Computed values

Within PBEsol ΔSCF on r²SCAN+rVV10 geometries, a Cl atom (in AlCl2; bonded to Al, and to Ti of the surface; one of 2 alike) of the adsorbed product of the step AlCl3 → AlCl2* + Cl* on clean TiN(100) surface (adsorbed at an areal density of 0.86/nm²) (remark: not checked against measurements; the product may have lower forms) is found to have a BE(Cl 2p3/2) + Φ(adsorbate-free surface) − BE(Cl 2p3/2, Cl bonded to Al in AlCl₃ gas) of -4.11 eV.
Hf on Si's site next to Hf on Si's site in alpha-quartz SiO2 (P3221) (charge +1, spin 1/2, about C1 symmetry, nucleus: Hf with 6 O at 1.90 to 2.84 Å, part of the defect, 2.14 Å from the atom with the most spin) was studied in PBEsol on HSE06 geometries, where its spin density integrated over the atom's Voronoi cell equals -0.016 electrons.
An In atom (bonded to 5 O and 1 H; to 6 O without the defect; 2.23 Å from the defect) at an O vacancy holding one H (charge +1; as H on metal; the missing O was bonded to 3 In and 1 Ga; nearest metals In at 2.1 Å, In at 2.3 Å, In at 2.3 Å, Ga at 2.4 Å and Ga at 3.7 Å) in a-InGaZnO (In:Ga:Zn = 3:2:1) was studied in DFT (r2SCAN) (remark: not checked against measurements; a learned potential made the glass; without the cell's charged background, about 0.2 eV higher per unit of positive charge; with the core hole its sign may differ), where its initial-state indium 1s core-electron binding energy minus its mean value in the film without defects equals 0.18 eV and its ΔE_B(In 1s, initial state) with respect to the same site in the defect-free cell equals 0.39 eV.
Au on the Zr site (AuZr) in monoclinic zirconia (total spin moment of 1 μB in the 0 charge state and 0 μB in the -1 charge state) was studied in DD-r²SCAN (remark: one charge is never the lowest (negative U); such values missed their lab check), where its vertical transition energy for radiative electron capture, initial charge state 0 equals 2.99 eV and its vertical electron photoionization energy of the defect in charge state -1 equals 5.80 eV.
a complex of one oxygen vacancy and 2 hydrogen atoms near the interface of orthorhombic-phase Hf₀.₅Zr₀.₅O₂(100) on amorphous SiO₂ (d_int = 1.9 Å (in a-SiO₂, from interface #1)) was studied in hybrid DFT (HSE06) (remark: one site in one model; the passivant doesn't stay bonded at the defect; not checked against measurements), where its binding energy (positive if bound) relative to 2 separate atoms of interstitial H 2.8 Å into the amorphous SiO2 (Fermi level at mid-gap of orthorhombic Hf0.5Zr0.5O2) equals 1.09 eV.
An O atom (bonded to 3 Ga and 1 Zn; 3.11 Å from the defect) at an O vacancy (charge 0; the missing O was bonded to 2 Ga and 1 Zn; nearest metals Ga at 1.5 Å, Ga at 1.7 Å, Ga at 3.5 Å, Ga at 3.6 Å and Zn at 3.6 Å) in amorphous ternary oxide containing gallium and zinc in a mole ratio of 1 to 1 was studied in DFT (r2SCAN) (remark: such values missed their lab check; a learned potential made the glass; includes a lasting rearrangement of the glass), where its ¹⁷O C_Q equals 3.99 MHz and its quadrupole asymmetry parameter η equals 0.86.
Within DFT (r2SCAN), an O vacancy with added H near the interface of SiO₂ on Si₀.₅Ge₀.₅(001) strained to Si (in the Si₀.₅Ge₀.₅, 0.3 Å away from interface 1) (remark: one site in one model; not checked against measurements) is found to have an energy released on binding a free H atom, with the defect in charge state 0 both before and after of 1.84 eV, a binding energy with respect to free atomic hydrogen (positive if favorable) for a Fermi level at the Si₀.₅Ge₀.₅ valence band edge of 1.96 eV, an E_bind(H) (isolated-atom reference, exothermic positive, E_F at midgap of Si₀.₅Ge₀.₅) of 1.87 eV and an E_bind(H) (isolated-atom reference, exothermic positive, E_F = E_CBM of Si₀.₅Ge₀.₅) of 2.08 eV.
Within DD-RSH-CAM, Bi on the Se site (BiSe) in zinc-blende ZnSe is found to have a nearest-neighbour Bi–Zn distance, charge state +3 of 2.75 Å, an off-center displacement of Bi (charge state +3) of 1.14 Å, a nearest-neighbour Bi–Zn distance, charge state +1 of 2.67 Å, an off-center displacement of Bi (charge state +1) of 0.07 Å, a nearest-neighbour Bi–Zn distance, charge state 0 of 2.60 Å and an off-center displacement of Bi (charge state 0) of 0.06 Å.